Computed values

formula	symmetry	system	theory	remark	result
monoclinic HfO2	P21/c	S on O's site next to interstitial F	PBE0	S_O–F_i(+3) can rearrange into a lower defect; S_O–F_i can rearrange into a lower defect; the host may rearrange around S_O–F_i(+3); F_i can rearrange into a lower defect	complex binding energy for S_O•••• + F_i′ → (S_O-F_i)••• (positive = bound) 2.31 eV
baddeleyite (zirconia)	-	Ca substitutional on Zr complexed with the H interstitial (Ca_Zr–H_i)	r2SCAN meta-GGA	the host may rearrange around Ca_Zr–H_i(+1); the host may rearrange around Ca_Zr(0)	complex binding energy for Ca_Zr× + H_i• → (Ca_Zr-H_i)• (positive = bound) 0.43 eV
ordered Hf0.5Zr0.5O2	Pc, no. 7	O vacancy complexed with the Zr vacancy (VO–VZr), alloy in an ordered configuration	PBE0	v_O–v_Zr(-6) may not be converged; v_Zr can rearrange into a lower defect	complex binding energy for V_O′′ + V_Zr′′′′ → (V_O-V_Zr)′′′′′′ (positive = bound) -0.49 eV
sapphire (alumina)	-	Mg substitutional on Al complexed with the Al vacancy (MgAl–VAl)	HSE06 hybrid DFT	Mg_Al–v_Al(-4) may not be converged; Mg_Al–v_Al can rearrange into a lower defect; v_Al can rearrange into a lower defect	complex binding energy for Mg_Al′ + V_Al′′′ → (Mg_Al-V_Al)′′′′ (positive = bound) -1.12 eV